crystal  space group  theory  ⟨q_Bader⟩(Ca) [e]  ⟨q_Bader⟩(Au) [e]  ⟨q_Bader⟩(Al) [e]
CaAu3Al7  R-3c  DFT-r2SCAN  1.39  -3.56  1.33